[r²SCAN] V_Si on Si-terminated C11b WSi2(101), unreconstructed surface, lowest-energy termination (remark: not checked against measurements; this ideal face wouldn't be stable in equilibrium): hop-rate prefactor along [010] (Vineyard, harmonic approximation) = 32 THz, abs(ν‡), imaginary mode at the transition state, along [010] = 4.5 THz